Simulation summary

r2SCAN predicts that monoclinic ScZrCoSi2 [C2/m] has a cell volume per atom of 15.9 Å³/atom.

r2SCAN gives monoclinic K2Te2O5 (potassium pyrotellurite) [P21/c] a cell volume per atom of 18.0 Å³/atom.

HSE06 gives tetragonal LiIn2PSe2 [I-4m2] a cell volume per atom of 26.0 Å³/atom.

r²SCAN+rVV10 predicts that ThSc3P4 [Cmmm] has a cell volume per atom of 20.5 Å³/atom.